Li2B2ZrO6 in R-3m was studied in mBJ, where its mean electron effective mass equals 1.69 m_e.
Within r²SCAN, Y2InCu3 in P4mm (on the lattice of Y2AgCu3) is found to have a calculated band gap of 0.00 eV.
LaYSnSe in R3m was studied in GGA-PBEsol, where its density of states within about 0.2 eV of the Fermi level equals 0.446 states/eV per atom, its mean Fermi velocity equals 3.626 10⁵ m/s, its shear modulus (Hill average) equals 24.02 GPa, its Young's modulus (Hill average) equals 63.85 GPa, its elastic constant C11 equals 84.55 GPa and its elastic constant C12 equals 45.60 GPa.
Within MACE-MPA-0 (machine-learned potential), Ca2CoNiIn4 in Amm2 is found to have a formation energy of -0.30 eV/atom.
Na2AgTlCl6 in R3 was studied in HSE, where its formation energy equals -1.20 eV/atom.
MgGaAlSe3Te in P1 was studied in LAK, where its formation energy equals -0.91 eV/atom.
Within HSE, Ba3SrSn2S8 in C2 is found to have a density of 3.941 g/cm³, a mean distance to the nearest neighbour of 2.578 Å, a lattice constant a of 10.80 Å, a lattice constant b of 7.647 Å, a lattice constant c of 10.14 Å and a β of the conventional cell of 91.20 °.
Within r²SCAN, RbAgSnCl6 in P312 (on the lattice of CsAgSnCl6) is found to have a calculated band gap of 2.24 eV.
dimolybdenum nitride in P-31m (on the lattice of V2N) was studied in SCAN+rVV10, where its density of states within about 0.2 eV of the Fermi level equals 0.550 states/eV per atom.
TiRhCuGa in F-43m (+1.2% biaxial strain in the (111) plane) was studied in DFT-LDA, where its calculated band gap equals 0.00 eV.
Within r²SCAN, Cs2ThCl4I2 in C2/m is found to have a density of 4.113 g/cm³, a mean distance to the nearest neighbour of 2.989 Å, a lattice constant a of 14.60 Å, a lattice constant b of 7.827 Å, a lattice constant c of 6.317 Å and a β of the conventional cell of 91.65 °.
SrAuGaN in P4/nmm was studied in r²SCAN (remark: doubtful), where its density of states within about 0.2 eV of the Fermi level equals 0.258 states/eV per atom.